Calculated properties

According to r²SCAN, Cs<sub>2</sub>TlRhF<sub>6</sub> (space group Fm-3m, #225) has a magnetization M of 0.00 μB per atom.

At the r²SCAN level, LiOH·H2O (space group C2/m) shows a magnetization M of 0.00 μB per atom.

At the PBE level, La<sub>2</sub>NiCuZn<sub>2</sub> (space group Pmc2<sub>1</sub>, #26) shows a magnetization M of 0.00 μB per atom.

At the r²SCAN level, Ru<sub>3</sub>Sn<sub>2</sub>S<sub>2</sub> (space group R-3m, #166) (remark: the magnetic order is undecided) shows a magnetization M of 0.00 μB per atom.

According to r²SCAN, KCaNi<sub>2</sub>H<sub>6</sub> (space group Fm-3m, #225) has a magnetization M of 0.00 μB per atom.

According to r²SCAN, Fe2Co3RuGe2 (space group P-4m2) has a magnetization M of 1.38 μB per atom.

At the r2SCAN+U level, MgMnF6 (space group R-3) shows a magnetization M of 0.38 μB per atom.

According to r2SCAN+rVV10, PaCI (space group P4/nmm, #129) has a magnetization M of 0.00 μB per atom.

At the r2SCAN+D4 level, As<sub>3</sub>PS<sub>3</sub> (space group Pnma, #62) shows a magnetization M of 0.00 μB per atom.

According to r2SCAN+rVV10, BaSiSe3 (space group C2/m) has a magnetization M of 0.00 μB per atom.

According to r2SCAN+rVV10, calcium perchlorate (space group Fddd, #70) has a magnetization M of 0.00 μB per atom.

At the r2SCAN+rVV10 level, monoclinic BiF2HO (space group P2_1/m) shows a magnetization M of 0.00 μB per atom.